{"compound": "ordered Zn₀.₅Cd₀.₅S", "space_group": "P4̄m2", "method": "WC", "remark": "doubtful: it includes the strain energy of another functional's geometry", "mixing enthalpy with respect to F4̄3m CdS and F4̄3m ZnS [meV/atom]": 16.24}